## SiH$_{3}$SiH$_{2}$ on Si-terminated CoSi$_{2}$(111) pre-covered with 2.7 Cp nm⁻², surface cell area 1.49 nm²
optB88-vdW//rev-vdW-DF2 results
remark: the same calculation in rev-vdW-DF2 missed its lab check on clean surfaces; the layer rearranges into a higher form than its reference, and a lower one may exist; a bond is so stretched that an adsorbate may be little more than its pieces; the search may have missed a lower arrangement of the layer; the clean surface was searched harder than the layer; the clean surface's cell may differ in width
change in adsorption energy from the clean surface (positive if weaker): 0.23 eV

## gallium zinc oxide (amorphous, 2 Ga per 1 Zn), O atom (neighbours Ga at 1.86 Å (which has 4 O), Zn at 1.91 Å (4 O), Zn at 1.91 Å (4 O); 2.39 Å from the defect) at an O vacancy holding one H (charge +1; as H on metal; the missing O was bonded to 2 Ga and 2 Zn; nearest metals Zn at 1.9 Å, Ga at 1.9 Å, Zn at 2.4 Å, Ga at 2.4 Å and Zn at 3.4 Å)
HSE06 ΔSCF on r2SCAN geometries results
remark: not checked against measurements; a learned potential made the glass; without the cell's charged background, about 0.2 eV higher per unit of positive charge
core-level O 1s binding-energy shift (relative to its element's mean in the defect-free film): -0.36 eV

## free-standing ZrO$_{2}$ slab (parent phase: polar orthorhombic Pca21, orientation: (111), cation layers: 6), polar axis c, with 1 × (OH⁻ added on the positive face and H⁺ added on the negative face), doped with 1 La for Zr and 1 interstitial H per 46 Å² cell, dopants in the outermost cation layer at the polarization's negative face
LDA on r2SCAN+rVV10 geometries results
remark: the same calculation in r2SCAN+rVV10 missed its lab check
segregation energy from the film's middle (negative if favorable): -1.938 eV per La

## hydroxylated wurtzite ZnO(0001) (5.6 bridging OH/nm²), surface Zn atom (bonded to 3 O, and to O of the adsorbate; 1.4 Å below the adsorbate-free surface's top heavy atom) beside the adsorbed product of the step O-GaMe2* + H2O → O-GaMe(OH)* + CH4 (earlier: GaMe3 binds at O-H and loses Me as CH4), areal coverage of 0.92 per square nanometer
PBEsol ΔSCF on r2SCAN+rVV10 geometries results
remark: its lab check passed, but had no case like this; the slab has an unscreened polarization field; the slab's own field lowers the top's lines by roughly 0.2 eV against the substrate's; the product may have lower forms
core-level Zn 2p3/2 binding-energy shift (relative to the substrate's own line): -0.08 eV

## Ga1 N1, germanium-cadmium pair (Ge$_{\mathrm{Ga}}$–Cd$_{\mathrm{Ga}}$), charge +1, spin 1/2, about C1 symmetry, nucleus: Ga with 4 N at 1.93 to 1.95 Å, 1.95 Å from the atom with the most spin, the lower in isotropic coupling's size of 2 such
HSE06 results
quadrupole coupling eQVzz/h of ⁶⁹Ga: 15.2 MHz
field-gradient asymmetry η: 0.12
net spin on the atom (in its Voronoi cell): -0.007 electrons
net s spin on the atom (in its PAW sphere): -0.005 electrons
net p spin on the atom (in its PAW sphere): -0.009 electrons
net d spin on the atom (in its PAW sphere): 0.007 electrons

## interstitial Cl in a non-crystalline In-Ga-Zn mixed oxide (In:Ga:Zn = 10:1:1 by moles of metal), mean value over the sites
DD-PBE0 + transition-state theory with r2SCAN prefactors results
remark: a learned potential made the glass; not checked against measurements; a lower hop is often missed; one hop doesn't show how mobile it is
log10 of the lowest-barrier hop's rate per second (charge -1, Cl moves to another place, at 100 °C): -12.1
log10 of the lowest-barrier hop's rate per second (charge -1, Cl moves to another place, at 250 °C): -4.8
log10 of the lowest-barrier hop's rate per second (charge -1, Cl moves to another place, at 400 °C): -0.7

## wurtzite GaN co-doped with Ca (16.7% of cation sites) and Sn (16.7% of cation sites), zero pressure, single Ga$_{32}$Ca$_{8}$Sn$_{8}$N$_{48}$ SQS realization, uniform (no nucleation or domain walls) switching through the layered hexagonal structure
r2SCAN+rVV10 results
volume per cation site (at the transition state): 24.79 Å³
c/a ratio (at the transition state): 1.349
calculated band gap (at the transition state): 0.80 eV

## In vacancy near where Al$_{2}$O$_{3}$ meets the cation-terminated (001) face of In$_{0.5}$Ga$_{0.5}$As, 6.4 Å into the In0.5Ga0.5As from interface 2, the lower cation-terminated (001) face of In0.5Ga0.5As against Al2O3, at a site bonded to 4 As
HSE06 results
remark: one site in one model; a metastable level; the defect moves or rebonds away from this site; this method missed its lab check; includes rebonding
vertical level above valence band of In0.5Ga0.5As (charge 0 to -1): 0.81 eV
relaxation energy after the vertical transition (charge 0 to -1): 0.51 eV
vertical level above valence band of In0.5Ga0.5As (charge -1 to 0): -0.16 eV
relaxation energy after the vertical transition (charge -1 to 0): 0.47 eV
mass-weighted displacement ΔQ between the charge states (0/-1): 25.8 amu^½ Å

## the aqueous cleavage of the Si-C bond of Si(OH)3-CH3 (a cluster model of a low-k organosilicate) by F⁻, 4 further explicit waters, etchant at 1 mol/L, an alternative to the lowest path found, dissociative path
r2SCAN-D4/SMD//B3LYP-D4 results
remark: this method missed its lab check; rough, as a constrained structure stands in for a saddle
Gibbs energy barrier at 25 °C (largest rise from the reactants or any minimum reached first): 172.3 kJ/mol

## fourth transition state in the aqueous cleavage of the Si-N bond of Si(NH2)F2-N(SiH3)2 (a cluster model of silicon nitride) by OH⁻ with N(CH3)4⁺, 3 further explicit waters, etchant at 1 mol/L, its parts already together, associative path; at this point: Si-N breaks
ωB97M-V/SMD//B3LYP-D4 results
Si-N Wiberg bond order (bond to the leaving group): 0.16
intrinsic atomic orbital charge on the central Si: 1.89 e
intrinsic atomic orbital charge on the leaving N: -1.17 e

## Al1 N1, vacancy-carbon pair (Va$_{\mathrm{Al}}$–C$_{\mathrm{N}}$), net spin moment: 1 μB for charge -1, 0 μB for charge -2
HISS results
remark: one charge is never the lowest (negative U); such values missed their lab check
emission width at 0 K (electron capture at charge -1): 0.58 eV
emission width at 0 K (hole capture at charge -2): 0.56 eV

## Cu(111) (clean surface), C atom (bonded to 3 H and C; one of 2 alike) of intact adsorbed AlMe2(OiPr), areal coverage of 0.67 per square nanometer
RPBE ΔSCF on r2SCAN+rVV10 geometries results
remark: not checked against measurements
core-level C 1s binding-energy shift (relative to C bonded to 3 H and C in gaseous AlMe2(OiPr), after adding the adsorbate-free surface's work function): -1.27 eV

## dissociation CH$_{3}$CH$_{2}$I* → C$_{2}$H$_{5}$* + I* on the Mo(110) surface precovered with 1.1 toluene molecules per nm², surface cell area 1.75 nm²
rev-vdW-DF2 results
remark: not checked against measurements
reaction energy (each species adsorbed separately): -2.11 eV

## Si2H6 adsorbed on Si-terminated TaSi2(10-12) precovered with 9.2 Cl per nm², 1.53 nm² cell
rev-vdW-DF2 results
remark: the surface itself rearranges; the layer rearranges into a lower form than its reference; it may split as it lands; may include a further rebuilding of the surface; the layer is metastable
longest Si-H bond length within the adsorbate: 1.50 Å
Si-Si bond length within the adsorbate: 2.35 Å

## Re-doped 2H-MoS$_{2}$ (P63/mmc) with 2% of Mo sites substituted (3.7×10²⁰ cm⁻³), neutral dopants periodically arranged in the layered bulk, cell fixed to the undoped r2SCAN+rVV10 one, spin-orbit interaction omitted
r2SCAN on r2SCAN+rVV10 geometries results
remark: not checked against measurements
energy of the conduction valley at K relative to the band edge (undoped host): 0.064 eV
change on doping in the energy of the conduction valley at K relative to the band edge: -0.009 eV

## 4H-SiC, oxygen-carbon pair (O$_{\mathrm{i}}$–C$_{\mathrm{i}}$), 4H polytype, -2 charge state, C1 symmetry
HSE06 at r2SCAN's lattice results
bond length C-O (at the defect): 1.416 Å

## Si-H cleavage by OH⁻(aq) in Si(SiH$_{3}$)$_{2}$(OH)-H (cluster model for Si), with 3 extra explicit water molecules and 1 M etchant, via an associative route
ωB97M-V/C-PCM//B3LYP-D4 results
remark: this method missed its lab check
Gibbs energy of the first intermediate relative to the separated reactants (adduct, 25 °C): 6.8 kJ/mol
Gibbs energy of the second intermediate relative to the separated reactants (with the bond broken and a new group on the center, 25 °C): 20.0 kJ/mol

## diamond cubic Si (space group Fd-3m), S on Si's site next to Se on Si's site, net spin 1 μB at charge +1 and 0 μB at charge 0
HSE06 results
remark: depends on the cell's size; from an extrapolated curve; such barriers missed their lab check, and real ones can be far lower
classical capture barrier from the configuration-coordinate curves (electron capture at charge +1): 0.31 eV

## monoclinic HfO2 (space group P21/c), Ca on Hf's site next to interstitial Cu, charge +2, spin 1/2, about C1 symmetry, nucleus: Ca with 7 O at 2.18 to 2.39 Å and 1 Cu at 2.56 Å, part of the defect, 2.37 Å from the atom with the most spin
DD-PBE0 on HSE06 geometries results
quadrupole coupling eQVzz/h of ⁴³Ca: -2.50 MHz
net spin on the atom (in its Voronoi cell): 0.007 electrons

## single Mo adatom on the Ta(110) surface alloy with 25 at.% Ir in the outermost layer
transition-state theory on PBEsol with r2SCAN+rVV10's prefactor results
remark: not checked against measurements; the added element's arrangement is assumed; the prefactor is assumed, and may be tenfold off
rate per path of exchange with a surface atom (25 °C): 1.7e-10 s⁻¹

## Mo1 P1 (space group P$\bar{6}$m2, #187), oxygen at an interstitial site, most stable position, O coordination: 3 Mo + 6 P, O precursor: H$_{2}$O, by-product: H$_{2}$
r2SCAN results
remark: not checked against measurements
solution energy (without zero-point energy): 2.72 eV
solution energy (with zero-point energy): 2.51 eV

## [Ti(C$_{3}$H$_{2}$O$_{4}$)$_{2}$(OH)(H$_{2}$O)]⁻ dissolved in water, octahedral, singlet, ligand bound by 4 carboxyl O; ligand, in any protonation state: malonate
B3LYP-D4/C-PCM with no outer waters results
O-H bond length of the most positive H: 0.971 Å
zero-point energy: 385.3 kJ/mol
coordination number of Ti: 6

## hydroxylated bixbyite Y2O3(111), with 3.1 bridging OH per nm², Cl atom (in Cl3Hf; bonded to Hf, and to Y of the surface; one of 2 alike) of reacted HfCl4 (split into Cl3Hf (on O and Y) and Cl (on Y)), coverage 0.52 per nm²
r2SCAN ΔSCF on r2SCAN+rVV10 geometries results
remark: its lab check passed, but had no case like this; other products may be lower
core-level Cl 2p3/2 binding energy (from the vacuum level of the adsorbate-free surface, calibrated to one measured line): 202.14 eV

## uncovered Re(0001) surface, reaction TiCl4 → TiCl3* + Cl* (dissociative adsorption), 1.05 nm² surface cell
r2SCAN+rVV10 results
remark: other bonds change too; the saddle covers only a later part of the step
Bader charge of the reacting Re atom at the transition state: -0.24 e
Bader charge of the reacting Ti atom at the transition state: 1.48 e
Bader charge of the reacting Cl atom at the transition state: -0.56 e

## amorphous InGaZnO4, In atom (bonded to 5 O; 3.72 Å from the defect) at an O vacancy with one H 2.3 Å away (charge -1; as H on metal; the missing O was bonded to 1 In and 2 Ga; the metals nearest to the vacant site are Ga at 1.5 Å, Zn at 1.6 Å, Zn at 2.3 Å, Ga at 2.5 Å and Ga at 3.0 Å)
r2SCAN results
remark: not checked against measurements; a learned potential made the glass; metals trap two of the electrons, and in HSE06 such forms are almost never as stable as charge +1; without the cell's charged background, about 0.2 eV higher per unit of positive charge; with the core hole its sign may differ
initial-state In 1s binding-energy shift (relative to its element's mean in the defect-free film): 0.08 eV
initial-state In 1s binding-energy shift (relative to the same atom without the defect): -0.18 eV

## rutile SnO$_{2}$ (space group P4$_{2}$/mnm, #136), technetium substituting for tin, net spin moment: 2 μB for charge +1, 3 μB for charge 0
HSE06 results
mass-weighted displacement ΔQ between the charge states (+1/0): 1.30 amu^½ Å
largest displacement of an atom between the charge states (+1/0): 0.09 Å

## the aqueous conversion of [Ti(NH3)(H2O)6]⁴⁺ (capped trigonal prismatic, singlet) to [Ti(NH3)(H2O)7]⁴⁺ (square antiprismatic, singlet), balanced by liquid water
r2SCAN-D4/SMD//B3LYP-D4 with no outer waters results
remark: not checked against measurements
standard Gibbs energy change at 25 °C: 2.6 kJ/mol

## clean rutile GeO$_{2}$ (110) surface, ordered monolayer of the thiol C6H6S (R-SH → RS* + H*, R = phenyl, H* on a surface anion), Γ = 2.8 molecules nm⁻², 1/cell
r2SCAN+rVV10 on rev-vdW-DF2 geometries results
remark: this kind of calculation missed its lab check; sensitive to the slab's thickness; such changes were mostly too negative
change in work function on coating (the step in the vacuum level, with no band bending): -1.66 eV

## tetragonal SrTiO$_{3}$, technetium substituting for titanium, charge +2, spin 1/2, about C1 symmetry, nucleus: Tc with 6 O at 1.82 to 1.98 Å, part of the defect and with the most spin
DD-PBE0 on HSE06 geometries results
remark: not checked against measurements; some of the distortion may be the host's own
quadrupole coupling eQVzz/h of ⁹⁹Tc: -9.09 MHz

## amorphous Ti60N15O25, melt-quenched, atoms at rest
LDA + Kubo-Greenwood on PBEsol geometries results
remark: the same calculation in r2SCAN missed its lab check on glasses; a learned potential made the glass
residual resistivity: 236 μΩ cm

## B1 N1 (space group P6$_{3}$/mmc, #194), layered hexagonal structure, (0001)[1$\bar{1}$00] shear, other stresses relaxed
optB88-vdW results
remark: the same calculation in r2SCAN+rVV10 missed its lab check
ideal shear strength (first peak of the true stress): 0.32 GPa

## Ru(C2H5)Cp(CO)2 adsorbed on Ru(0001) precovered with 7.5 CO per nm², surface cell area 1.59 nm²
r2SCAN+rVV10//rev-vdW-DF2 results
remark: the same calculation in rev-vdW-DF2 missed its lab check on clean surfaces
adsorption energy (negative if bound): -2.93 eV
change in adsorption energy from the clean surface (positive if weaker): 0.39 eV